Simulation summary

At the r2SCAN+rVV10 level, the short-circuited Pt/o-Hf0.5Zr0.5O2/Pt heterostructure (polar Pca2_1 phase, all layers (111)-oriented) (6 cation planes thick, ordered alloy, fcc Pt strained to fit the film, abrupt single-domain model, polarization counted from cubic fluorite, with 1/2 H added for each outermost cation at its top interface, polarized toward the top interface, at the interface that the polarization points toward) (remark: not checked against measurements; an electrode reconstructed) shows an area-normalised count of contacts from film hafnium to electrode platinum of 15.5 per nm², a min. contact length (film Hf to electrode Pt) of 2.93 Å, a mean contact distance d(Hf_film–Pt_electrode) of 3.33 Å, an area-normalised count of contacts from film zirconium to electrode platinum of 11.0 per nm², a min. contact length (film Zr to electrode Pt) of 3.06 Å and a mean contact distance d(Zr_film–Pt_electrode) of 3.25 Å.